DFT results

- (101) face of α-cristobalite (SiO2) bearing 4.9 single silanols (≡Si–OH) per square nanometre, reaction O-BCl2* + H2O2 → O-BCl(OOH)* + HCl (co-reactant's ligand exchange; following O-H* + BCl3 → O-BCl2* + HCl; the grafted B is bonded to one O of the surface), computational cell spanning 1.63 nm^2: transition-state theory on rev-vdW-DF2//r2SCAN+rVV10 (remark: r2SCAN+rVV10 missed its lab check on barriers; the products lie above the transition state) log10 of the rate of crossing the barrier in s⁻¹ (from the gas at 1 Torr, per free site, 300 °C) 4.4, log10 of the rate of crossing the barrier in s⁻¹ (from the gas at 1 Torr, per free site, 400 °C) 3.7, log10 of the rate constant of crossing the barrier in s⁻¹ (from the adsorbed state, 100 °C) 9.9, log10 of the rate constant of crossing the barrier in s⁻¹ (from the adsorbed state, 200 °C) 10.5, log10 of the rate constant of crossing the barrier in s⁻¹ (from the adsorbed state, 300 °C) 10.8, log10 of the rate constant of crossing the barrier in s⁻¹ (from the adsorbed state, 400 °C) 11.0
- GeSe in non-crystalline form, reaction Ge-Se + H2O → Ge-OH + H-Se of one molecule with one Ge-Se bond, scissile bond of 2.4 Å chosen to give a low-energy product, attacked Ge center 4-fold coordinated by Se, departing Se 2-fold by Ge with a bond angle of 94°: r2SCAN on r2SCAN+rVV10 geometries (remark: the same calculation in r2SCAN+rVV10 missed its lab check on reaction energies; a learned potential made the glass) reaction energy (from the free gas and the empty glass, negative if favourable) 0.09 eV
- zinc blende GaP, As_Ga, total spin moment of 0 μB in the 0 charge state and 1 μB in the -1 charge state: DFT-HSE06 mass-weighted displacement ΔQ between the charge states (0/-1) 5.19 amu^½ Å, largest displacement of an atom between the charge states (0/-1) 0.55 Å
- hydroxyl-covered β-Ga2O3(010) slab with 5.8 terminal and 5.8 bridging OH per nm² of surface, Zr atom (in C9H17N2Zr; bonded to 2 N and 5 C, and to 3 O of the surface) of the adsorbed product of the step O-H* + ZrCp(NMe2)3 → O-Zr(C5H5)(NMe2)2* + HNMe2, adsorbate coverage of 0.73 per nm²: r2SCAN+rVV10 (remark: the product may have lower forms) height above the adsorbate-free surface's top heavy atom 0.6 Å
- initially clean InP(110) after adsorption of 5.4 Br atoms per nm², reaction HBr(g) → Br(surface) + 1/2 H2(g), in-plane supercell area: 1.47 nm2: rev-vdW-DF2//r2SCAN+rVV10 (remark: r2SCAN+rVV10 missed its lab check on metals; a rebuilt layer, which a real surface needn't reach) mean reaction energy (from zero up to this coverage) -1.14 eV
- substrate-free Hf0.5Zr0.5O2 film with a thickness of 6 cation layers, cut parallel to the (001) plane of the polar Pca21 crystal, polarization parallel to c, Hf and Zr on alternate planes, 1×2 cell, 2 × (OH⁻ added at the polarization's positive face, H⁺ added at its negative face), 1 Ba substituting Hf and 1 O vacancy per 53 Å² cell, dopants in the middle layers of the film: r2SCAN+rVV10 (remark: not checked against measurements; includes a rearrangement of a face) solution energy (taking up rock-salt BaO and giving off monoclinic HfO2) 0.550 eV per Ba
- reaction Ni(CO)4* → Ni(CO)3* + CO* on Ni-terminated δ-Ni2Si(100) (axes b < a < c) precovered with 2.9 N(CH3)2 per nm², periodic surface cell of 1.05 square nanometres: rev-vdW-DF2 (remark: this method missed its lab check on clean surfaces' barriers; the layer rearranges into a higher form than its reference, and a lower one may exist; an adsorbed state may be short-lived; it may split as it lands; the saddle is mainly another motion than the bond's breaking) activation barrier from the adsorbed reactant 0.00 eV
- Sb monomer at an A step (square microfacet) on Re(0001): transition-state theory on RPBE with r2SCAN+rVV10's prefactor (remark: the same calculation in r2SCAN+rVV10 missed its lab check on barriers; the prefactor is assumed, and may be tenfold off) rate per path of descending the step by exchange (25 °C) 0.97 s⁻¹, rate per path of descending the step by exchange (100 °C) 270 s⁻¹, rate per path of descending the step by exchange (250 °C) 160000 s⁻¹, rate per path of descending the step by exchange (400 °C) 5.5e+06 s⁻¹